formula & space group & case & theory & result \\
\hline
InGa2Al3As4P2 & P1 & - & GFN1-xTB (tight binding) & incompressibility 54 GPa \\
KF & - & (001) film, about 14 Å thick, with Ag for the outermost K & DFT (PBEsol) & calculated direct band gap 2.545 eV \\
IrNiSi2 & Pmm2 & (110) face, 6.7 Å thick & DFT (PBEsol) & electronic density of states near the Fermi level (within about 0.2 eV) 0.403 states/eV per atom \\
ordered Cd0.5Zn0.5O & R3m & (11-20) face, 3.4 Å thick & DFT (PBEsol) & calculated E_gap 1.73 eV \\